Calculated properties

[PBEsol] N diffusion along the coincidence interface of Ru(0001) with Ti(0001), 16:13 lattice match, 13.9° rotation, strains of 2.2% and 2.2% in Ti (remark: the same calculation in r2SCAN missed its lab check; an idealized interface; the defect probably lies lower away from the interface): energy of interstitial N above the most favourable N configuration there = 0.00 eV
[HISS] zinc-blende GaAs (F-43m), Cu on Ga's site, net spin 1 μB at charge -1 and 0 μB at charge -2 (remark: such values missed their lab check): vertical optical emission energy, conduction band to defect, charge -1 before capture = 1.00 eV, E_opt (vertical), electron photoionization to the conduction band from charge -2 = 1.24 eV, E_em^vert (h⁺ capture, initial q = -2) = 0.48 eV, vertical photoionization energy for hole emission from charge state -1 = 0.72 eV
[RPBE//rev-vdW-DF2] SiH₂I₂ on the Si-terminated CoSi₂(111) surface bearing 0.7 1,4-diisopropyl-1,4-diazabutadiene ligands per nm², 1.49 nm² cell, iPr-dad: 1,4-diisopropyl-1,4-diazabutadiene (remark: the same calculation in rev-vdW-DF2 missed its lab check on clean surfaces): energy of adsorption (negative = exothermic) = 0.26 eV
[r2SCAN+rVV10 with HSE06 band edges] orthorhombic Sb₂Se₃ (Pnma, #62), Cᵢ (remark: a lower state may be missing): highest stable charge state = 4 e, minimum stable charge state = -2 e
[TASK] interstitial H near the interface of Al2O3 on cation-terminated In0.5Ga0.5As(001), 0.4 Å into the amorphous Al2O3 from interface 1, the upper cation-terminated (001) face of In0.5Ga0.5As against Al2O3, bonded to 1 O at charge +1, bonded to 1 In at charge -1 (remark: one site in one model; includes a wider rearrangement of the stack; not converged with the cell's size; the same calculation in HSE06 missed its lab check): E_t − E_v (+1/-1), In₀.₅Ga₀.₅As = 0.75 eV
[DD-PBE0 on HSE06 geometries] beta-Si₃N₄, Mg_{Si}-B_{Si} associate, charge -2, spin 1/2, about Cs symmetry, nucleus: N with 1 B at 1.56 Å, 1 Si at 1.74 Å and 1 Mg at 2.00 Å, with the most spin: isotropic hyperfine parameter A_iso of ¹⁴N = 27.1 MHz, dipolar hyperfine coupling T of ¹⁴N (A∥ = A_iso + 2T) = 38.2 MHz, C_Q(¹⁴N) = 5.08 MHz, integrated spin magnetization in the atom's Voronoi volume = 0.792 electrons
[r2SCAN+rVV10] bare W(110), band of the antisymmetric deformation of CH3 bonded to Si and W (mixed with the umbrella of CH3 bonded to N; the higher in wavenumber of 2 such; 2 modes per cell) at the reacting site after the step SiMe3(NMe2) → SiMe3* + NMe2*, 1.1 nm² cell (remark: such values missed their lab check in r2SCAN+rVV10; the product may have lower forms): harmonic freq. (intensity-weighted avg.) = 1456 cm-1, vibrational wavenumber in the harmonic approximation with hydrogen exchanged for deuterium = 1054 cm-1
[HSE06-D3(BJ)//r2SCAN+rVV10] (101) surface of α-cristobalite SiO₂ with 4.9 Q³ silanols per nm², reaction Zr-O-H* + SiH3(NiPr2) → Zr-O-SiH3* + HNiPr2 (next cycle's ligand exchange; following O-H* + ZrCl4 → O-ZrCl3* + HCl and then O-ZrCl3* + H2O → O-ZrCl2(OH)* + HCl and then O-ZrCl2(OH)* + H2O → O-ZrCl(OH)2* + HCl and then O-ZrCl(OH)2* + H2O → O-Zr(OH)3* + HCl; the grafted Zr is bonded to one O and one OH of the surface), cell area 1.63 nm² (remark: r2SCAN+rVV10 missed its lab check on barriers; a higher saddle may lie on the way; the by-product is still bonded): back-reaction barrier from the surface-bound products = 0.58 eV, overall ΔE‡ including the desorption step (greatest rise from any state to any that follows it) = 0.66 eV